Computed values

r²SCAN-D4//ωB97X-D3(BJ) run on SeBr + H⁻ channel of DEA to gaseous SeHBr (remark: not checked against measurements) finished: thermochemical reaction threshold ΔE(0 K) = 2.23 eV
DFT-LDA run on WSe2/MoSe2/MoSe2 heterotrilayer (top to bottom) with stacking order AbA BaB AbA, anion positions in capital letters, lowest plane first, strained to remove the lattice mismatch (remark: not checked against measurements) finished: out-of-plane distance between the interfacial atomic planes of layers 1 and 2 from the bottom = 3.051 Å, out-of-plane distance between the interfacial atomic planes of layers 2 and 3 from the bottom = 3.060 Å
RPBE//rev-vdW-DF2 run on CH2F2(ads) → CHF2(ads) + H(ads) on the Rh(111) surface (remark: not checked against measurements) finished: reaction energy relative to isolated adsorbed species, without coadsorbate interactions = 0.07 eV
r²SCAN on HSE06 geometries run on indium gallium zinc oxide [P2/m], zinc antisite on the indium site, Ga and Zn ordered in rows, charge 0, spin 1/2, on the In site with 6 O at a mean 2.19 Å, about C2h symmetry, nucleus: Zn with 4 O at 1.97 to 2.00 Å, 2.0 Å from the atom with the most spin, mean of 4 alike finished: quadrupole coupling constant of ⁶⁷Zn = 6.68 MHz, site spin magnetisation (Voronoi-cell integration) = 0.014 electrons
PBE0-D3(BJ)/SMD//B3LYP-D4 run on Ge(SiH3)3-H + CH3CO3H reaction in water (Ge-H bond oxidation, SiGe cluster model), extra explicit H2O: 3, etchant: 1 mol/L, mechanism: one-step oxidation (remark: this method missed its lab check) finished: relative Gibbs energy of the pre-reactive complex (25 °C, separated reactants as zero) = 24.1 kJ mol⁻¹, Gibbs energy of activation Δ‡G at 25 °C referenced to the separated reactants (Ge–O and H–O bond making, Ge–H and O–O bond breaking) = 97.9 kJ mol⁻¹, free energy of the product complex with respect to the isolated reactants at 25 °C = -329.8 kJ mol⁻¹
ωB97M-V/SMD//B3LYP-D4 run on formation of H2O and SiH2(OH)(OSiH2PH2) from H2O2 and SiH2(OH)(SiH2PH2) in aqueous solution, undissociated solutes at 1 mol L⁻¹ in pure water, no explicit solvent molecules (remark: checked against only a few measurements) finished: Gibbs free energy change for the reaction at 25 °C = -535.8 kJ mol⁻¹, reaction energy (electronic, no ZPE or thermal corrections) = -554.1 kJ mol⁻¹
r²SCAN+rVV10 run on one Mo atom on free-standing pristine graphene, at 6% biaxial tension, at the transition state for passing through finished: distance from the sheet's mid-plane = 0.04 Å, QB(Mo) = 1.50 e, Hirshfeld magnetic moment of Mo = 1.26 μB, total spin magnetic moment = 2 μB, nearest-neighbour Mo–C distance = 1.99 Å, deformation energy of the sheet = 10.39 eV
rev-vdW-DF2 run on α-cristobalite SiO2(101) surface with 4.9 single silanol groups per nm², ordered monolayer of the aminosilane C16H34F3NSi (O-H* + R-SiMe2(NMe2) → O-SiMe2R* + HNMe2, R = 12,12,12-trifluorododecyl), molecular coverage 2.45 nm⁻², 2 per periodic cell (remark: this kind of calculation missed its lab check; such changes were mostly too negative) finished: coating-induced work function change Δφ from the vacuum level shift under flat-band conditions = -0.47 eV